Simulation summary

We ran PBEsol on Cl12 In1 K4 Ta1 (R-3m) ((0001) plane strained biaxially by -1.5%) and found that its ε_zz (z normal to the (0001) plane) is 0.992 %. When MnSe (R-3m) (+1% biaxial strain in the (0001) plane) is calculated with PBE, the ε_zz (z normal to the (0001) plane) is -0.897 %. When Co4 Fe1 Ni1 (P3m1) ((0001) plane strained biaxially by +0.5%) is calculated with PBEsol, the ε_zz (z normal to the (0001) plane) is -0.254 %. We ran PBE on C1 Hf1 Mo5 N5 (P3m1) ((0001) plane strained biaxially by -2.25%) and found that its ε_zz (z normal to the (0001) plane) is 1.208 %. When Cu1 Ga1 O2 (R3m) ((0001) plane strained biaxially by -3%) is calculated with PBEsol, the ε_zz (z normal to the (0001) plane) is 4.019 %. We ran PBE+D3(BJ) on Hf2 S4 Se2 Zr1 (P3m1) ((0001) plane strained biaxially by +1%) and found that its ε_zz (z normal to the (0001) plane) is -0.414 %. We ran PBEsol on Al3 Ga1 O6 (R-3) ((0001) plane strained biaxially by -1%) and found that its ε_zz (z normal to the (0001) plane) is 0.578 %. When Mo1 Nb1 Se3 Te1 (P3m1) ((0001) plane strained biaxially by -1.6%) is calculated with PBE+D3(BJ), the ε_zz (z normal to the (0001) plane) is 0.760 %. When Bi1 Li2 Nb1 O6 (R-3) ((0001) plane strained biaxially by +2.4%) is calculated with PBEsol, the ε_zz (z normal to the (0001) plane) is -2.293 %. When cinnabar HgTe ((0001) plane strained biaxially by -0.5%) is calculated with PBE, the ε_zz (z normal to the (0001) plane) is 0.222 %. When alpha-quartz SiO2 (P3221) ((0001) plane strained biaxially by +2%) is calculated with PBE, the ε_zz (z normal to the (0001) plane) is -0.445 %. We ran PBE on Al1 Ga3 In1 Sb5 (R3m) ((0001) plane strained biaxially by +2%) and found that its ε_zz (z normal to the (0001) plane) is -1.005 %. When Ag1 Al1 (P-6m2) ((0001) plane strained biaxially by +0.8%) is calculated with LDA, the ε_zz (z normal to the (0001) plane) is -0.808 %. We ran PBE on SnSi5C6 (P3m1) (-2.4% biaxial strain in the (0001) plane) and found that its ε_zz (z normal to the (0001) plane) is 0.568 %. We ran PBEsol on LaRh3Ga2 (P6/mmm) (+2% biaxial strain in the (0001) plane) and found that its ε_zz (z normal to the (0001) plane) is -1.891 %. We ran PBEsol on In2Ga3As5 (R3m) (+3% biaxial strain in the (0001) plane) and found that its ε_zz (z normal to the (0001) plane) is -1.523 %. When Mo1 S2 Se2 V1 (P-6m2) ((0001) plane strained biaxially by +1.5%) is calculated with PBE+D3(BJ), the ε_zz (z normal to the (0001) plane) is -0.587 %. When SiC (P3m1) (+0.75% biaxial strain in the (0001) plane) is calculated with PBE, the ε_zz (z normal to the (0001) plane) is -0.139 %. When Cr1 N1 Si1 Ti1 (R3m) ((0001) plane strained biaxially by +2%) is calculated with PBEsol, the ε_zz (z normal to the (0001) plane) is -1.676 %. We ran PBEsol on Li2Ni3SbO8 (R-3m) (+3% biaxial strain in the (0001) plane) and found that its ε_zz (z normal to the (0001) plane) is -2.091 %. We ran PBE on Ti2HfCN2 (P3m1) (+1% biaxial strain in the (0001) plane) and found that its ε_zz (z normal to the (0001) plane) is -0.631 %. We ran PBE+D3(BJ) on Se (P3121) ((0001) plane strained biaxially by -2%) and found that its ε_zz (z normal to the (0001) plane) is 1.165 %. We ran PBE+D3(BJ) on Mo1 Se2 Te2 W1 (P-6m2) ((0001) plane strained biaxially by +2.4%) and found that its ε_zz (z normal to the (0001) plane) is -0.977 %. When Bi2 Ge2 Te5 (R3m) ((0001) plane strained biaxially by +0.75%) is calculated with rev-vdW-DF2, the ε_zz (z normal to the (0001) plane) is -0.571 %.